Calculated properties

SiI<sub>3</sub>CH<sub>2</sub>CHCH<sub>2</sub>(a) → SiI<sub>2</sub>CH<sub>2</sub>CHCH<sub>2</sub>(a) + I(a) on CoSi(100)-Co/Si was studied in harmonic transition-state theory on optB88-vdW//rev-vdW-DF2 (remark: the same calculation in rev-vdW-DF2 missed its lab check on barriers), where its log10 k<sub>f</sub>(200 °C) in s⁻¹ equals 10.4, its log10 k<sub>f</sub>(300 °C) in s⁻¹ equals 10.8, its log10 k<sub>f</sub>(400 °C) in s⁻¹ equals 11.0 and its log10 of the reactive sticking coefficient at 300 °C equals 0.0.